{"formula": "rock-salt cesium fluoride", "sg": "No. 225", "case": "structure from r2SCAN relaxation", "measured": "cohesive energy 171.5 kcal/mol", "xc": "AFQMC", "cohesive energy [eV per atom]": 3.72}